DFT results

When a surface Mo atom (bonded to 2 O and 10 Mo, and to N of the adsorbate; 1.1 Å below the adsorbate-free surface's top heavy atom) beside intact adsorbed Zr(NMe2)4 on Mo(110), with half a layer of O in threefold hollows (2×1) (coverage 0.89 per nm²) is calculated with RPBE ΔSCF on r²SCAN+rVV10 geometries (remark: its lab check passed, but had no case like this; partly dissociated, with a bond stretched by over 18%), the Mo 3d5/2 binding energy (referenced to the Fermi level, calibrated to one measured line) is 228.33 eV and the molybdenum 3d5/2 core-electron binding energy shift (ΔCEBE) from the same level in the substrate is 0.44 eV.